DFT results

When acetylacetone (enol) adsorbed on chlorinated monoclinic HfO2(-111), with 2.3 terminal Cl and 6.9 bridging Cl per nm² (coverage 0.76 per nm², intact) is calculated with ωB97M-V//r2SCAN+rVV10 (remark: not checked against measurements), the adsorbate binding energy E_b (more negative = stronger binding) is -0.64 eV.
We ran HSE06-D3//r2SCAN+rVV10 on MeOH adsorbed on amorphous SiO2 with 2.1 OSiMe3 and 2.1 OH per nm² (non-dissociative adsorption, θ = 0.69 nm⁻²) (remark: not checked against measurements; distant slab atoms move, so it may depend on the cell's size; one small patch, and a learned potential made the glass; the surface is metastable, as it has a lower form) and found that its adsorbate binding energy E_b (more negative = stronger binding) is -0.70 eV.
When Ir(EtCp)(cod) adsorbed on Ir(111) precovered with 5.0 O per nm² (1.61 nm² cell, cod: 1,5-cyclooctadiene) is calculated with r2SCAN+rVV10//rev-vdW-DF2 (remark: the same calculation in rev-vdW-DF2 missed its lab check on clean surfaces), the adsorption energy ΔE_ads (exothermic negative) is -1.85 eV and the adsorption energy relative to that on the clean surface (positive = destabilized) is -0.20 eV.
We ran r2SCAN+rVV10 on 1,2,4-triazole adsorbed on hydroxylated anatase TiO2(001), with 4.7 terminal OH per nm² (non-dissociative adsorption, θ = 0.78 nm⁻²) (remark: not checked against measurements; the real surface's reconstruction is left out) and found that its adsorbate binding energy E_b (more negative = stronger binding) is -1.13 eV.
We ran r2SCAN+rVV10 on CH₄ on OH/H-terminated Si(100)-(2×1), one of each per dimer, with the OH groups all on one side of the dimer row (non-dissociative adsorption, θ = 0.85 nm⁻²) (remark: not checked against measurements) and found that its adsorbate binding energy E_b (more negative = stronger binding) is -0.14 eV.
We ran r2SCAN+rVV10 on Cl₂ on β-Si₃N₄(0001) with surface coverages of 6.0 NH₂/nm² and 6.0 NH/nm² (non-dissociative adsorption, θ = 0.67 nm⁻²) (remark: not checked against measurements) and found that its adsorbate binding energy E_b (more negative = stronger binding) is -0.74 eV.
We ran vdW-DF2 on AlHMe2 adsorbed on Ru(0001), with a quarter layer of O in hcp hollows (2×2) (non-dissociative adsorption, θ = 0.99 nm⁻²) (remark: not checked against measurements; partly dissociated, with a bond stretched by over 18%; counts from the monomer, though the vapour can be largely dimers; at best metastable, as a reacted form is lower in r2SCAN+rVV10) and found that its adsorbate binding energy E_b (more negative = stronger binding) is -2.01 eV.
We ran r2SCAN+rVV10 on WF₆ on amorphous Al₂O₃ with 7.2 OH/nm² (non-dissociative adsorption, θ = 0.90 nm⁻²) (remark: not checked against measurements; one small patch, and a learned potential made the glass; the surface is metastable, as it has a lower form; a bond of the surface opens) and found that its adsorbate binding energy E_b (more negative = stronger binding) is -1.43 eV.
When CH3OH adsorbed on Mo(110) precovered with 10.7 F per nm² (1.12 nm² cell) is calculated with rev-vdW-DF2 (remark: this method missed its lab check on clean surfaces; the layer rearranges into a lower form than its reference), the adsorption energy ΔE_ads (exothermic negative) is -1.02 eV and the adsorption energy relative to that on the clean surface (positive = destabilized) is -0.18 eV.
We ran rev-vdW-DF2 on AlCpCl2 adsorbed on Al/Sc-terminated Al3Sc(111) (remark: this method missed its lab check; some starts fell apart, so it may be short-lived) and found that its adsorption energy ΔE_ads (exothermic negative) is -1.94 eV and its formation energy ΔE_f with respect to solid aluminum and gaseous CH₄, HCl and H₂ is 1.71 eV.
When Hf(OiPr)4 adsorbed on bare TiN(100) (non-dissociative adsorption, θ = 0.56 nm⁻²) is calculated with r2SCAN+rVV10 (remark: this method missed its lab check; counts from the monomer, though the vapour can be largely dimers), the adsorbate binding energy E_b (more negative = stronger binding) is -4.08 eV.
We ran RPBE//rev-vdW-DF2 on N2 adsorbed on Si-terminated hexagonal MoSi2(10-11) (remark: the same calculation in rev-vdW-DF2 missed its lab check; the surface itself rearranges) and found that its adsorption energy ΔE_ads (exothermic negative) is 0.52 eV and its formation energy relative to NH₃(g) and H₂(g) is 2.13 eV.